Task: estimate the r2SCAN result for the point defect H_N in sinoite (disilicon dinitride oxide).
Answer: Bader charge of the H atom (defect charge +2) -0.75 e, Bader charge of the H atom (defect charge 0) -0.75 e and Bader charge of the H atom (defect charge -2) -0.59 e

Q: What does r2SCAN give for H on O's site in Dy2O3 (space group Ia-3) (remark: this charge state isn't settled; may be far off, from a poor partition)?
A: The Bader charge of the H atom (defect charge +1) is -0.70 e and the Bader charge of the H atom (defect charge -1) is -0.68 e.

Task: estimate the r2SCAN result for the point defect H_O in anatase (titanium dioxide).
Answer: Bader charge of the H atom (defect charge +1) -0.57 e

Task: estimate the r²SCAN+rVV10 result for the point defect H_Se in alpha-arsenic selenide (4e Wyckoff site, 2 As neighbours, mean distance 2.41 Å).
Answer: Bader charge of the H atom (defect charge +1) -0.22 e, Bader charge of the H atom (defect charge 0) -0.22 e and Bader charge of the H atom (defect charge -1) -0.24 e

Q: What does r²SCAN+rVV10 give for the point defect H_P in ZB indium phosphide?
A: The Bader charge of the H atom (defect charge +2) is -0.44 e and the Bader charge of the H atom (defect charge 0) is -0.45 e.

Q: What does PBEsol give for interstitial hydrogen in a monoclinic HfO2(001) stack between Ti3AlC(001) electrodes (in the electrode, 4.1 Å from interface 1, 7.5×10¹³ cm⁻²) (remark: one site in one model)?
A: The Bader charge of the H atom is -0.85 e.

Q: What does r2SCAN give for the point defect H_i in ferroelectric orthorhombic zirconium dioxide?
A: The Bader charge of the H atom (defect charge +1) is 0.57 e and the Bader charge of the H atom (defect charge -1) is -0.52 e.

Task: estimate the PBEsol result for interstitial H in a stack of amorphous Al2O3 sandwiched between Mo(110) electrodes, with an excess of 6.2 O per nm² (in the electrode, 3.3 Å from interface 1, 8.9×10¹³ cm⁻²) (remark: one site in one model).
Answer: Bader charge of the H atom -0.48 e

Task: estimate the r²SCAN+rVV10 result for H on As's site in zinc-blende InAs (space group F-43m).
Answer: Bader charge of the H atom (defect charge +2) -0.43 e and Bader charge of the H atom (defect charge 0) -0.42 e

Task: estimate the LAK result for interstitial hydrogen in a monoclinic HfO2(001) stack between TaN(001) electrodes (in the electrode, 3.3 Å from interface 1, 7.5×10¹³ cm⁻²) (remark: one site in one model; unstable Bader basins).
Answer: Bader charge of the H atom -0.57 e

Q: What does r²SCAN+rVV10 give for the point defect H_Te in α-molybdenum ditelluride?
A: The Bader charge of the H atom (defect charge +1) is -0.47 e and the Bader charge of the H atom (defect charge 0) is -0.43 e.